First-principles data

Al substituting for Si at the (110) twin boundary in MnP-type NiSi, 1.47 solute atoms per nm²; RPBE (remark: not checked against measurements); lowest segregation energy relative to the same kind of site in bulk NiSi (negative if bound): -0.29 eV
gas-phase reaction LaEtCl2 → LaCl2 + Et; a collision-limit estimate on ωB97M-V//PBE0-D3(BJ) (remark: not checked against measurements); upper-bound log10 k(p→∞) at 200 °C, with k in s⁻¹: -11.8; upper-bound log10 k(p→∞) at 300 °C, with k in s⁻¹: -6.4; upper-bound log10 k(p→∞) at 400 °C, with k in s⁻¹: -2.6
diamond cubic elemental silicon (Fd$\bar{3}$m, #227), vacancy–F complex (V$_{Si}$–F$_{i}$), charge -1, spin 1, about C3v symmetry, nucleus: F with 1 Si at 1.63 Å, part of the defect, 2.82 Å from the atom with the most spin; HSE06 hybrid DFT; spin-up minus spin-down electron count in the atom's Voronoi cell: 0.066 electrons; PAW-sphere p spin population of the atom: 0.020 electrons
β-Si3N4(0001) with 6.0 NH2 and 6.0 NH per nm², reaction N-H* + SiMe3(NMe2) → N-SiMe2(NMe2)* + CH4 (first ligand exchange), 1.50 nm² cell; r2SCAN+rVV10 (remark: not checked against measurements); adsorption energy before reaction (negative if bound): -0.54 eV; ΔE$_{rxn}$ from the separated reactants to the separated products: -1.09 eV; energy change from the separated reactants to the separated products, at the energetically preferred site found: -1.18 eV; ΔE$_{rxn}$ from the separated reactants to the adsorbed products, prior to desorption: -1.12 eV; energy needed to release the adsorbed product into the gas phase: 0.03 eV